Calculated properties

an isolated pair of neutral In and Bi atoms, lowest electronic state found
functional: scalar-relativistic r2SCAN
highest occupied orbital energy (0.9 Å apart): -1.83 eV
highest occupied orbital energy (1 Å apart): -3.21 eV
highest occupied orbital energy (1.1 Å apart): -5.78 eV
highest occupied orbital energy (1.2 Å apart): -6.86 eV
highest occupied orbital energy (1.3 Å apart): -6.66 eV
highest occupied orbital energy (1.4 Å apart): -6.34 eV

isolated neutral Mn–Cs atom pair, most stable electronic state found
functional: scalar-relativistic r2SCAN
highest occupied orbital energy (0.3 Å apart): -4.00 eV
highest occupied orbital energy (0.35 Å apart): -3.57 eV
highest occupied orbital energy (0.4 Å apart): -5.83 eV
highest occupied orbital energy (0.45 Å apart): -6.13 eV
highest occupied orbital energy (0.5 Å apart): -5.99 eV
highest occupied orbital energy (0.6 Å apart): -5.59 eV

isolated neutral Nb–Hg atom pair, most stable electronic state found
functional: scalar-relativistic r2SCAN
highest occupied orbital energy (0.35 Å apart): -3.06 eV
highest occupied orbital energy (0.4 Å apart): -2.55 eV
highest occupied orbital energy (0.45 Å apart): -2.21 eV
highest occupied orbital energy (0.5 Å apart): -3.14 eV
highest occupied orbital energy (0.6 Å apart): -3.35 eV
highest occupied orbital energy (0.7 Å apart): -3.91 eV

isolated neutral As–Lu atom pair, most stable electronic state found
functional: scalar-relativistic r2SCAN
highest occupied orbital energy (0.35 Å apart): -5.05 eV
highest occupied orbital energy (0.4 Å apart): -6.57 eV
highest occupied orbital energy (0.45 Å apart): -6.92 eV
highest occupied orbital energy (0.5 Å apart): -6.12 eV
highest occupied orbital energy (0.6 Å apart): -5.03 eV
highest occupied orbital energy (0.7 Å apart): -5.10 eV